DFT results

KCrV<sub>2</sub>O<sub>7</sub> (P2/c), (100) surface plane | r2SCAN+U (remark: may be polar) | surface formation energy 0.98 J m⁻²
Ba2TmCu3O7(001) (Pmmm, no. 47) | GGA-PBEsol | surface formation energy 0.65 J m⁻²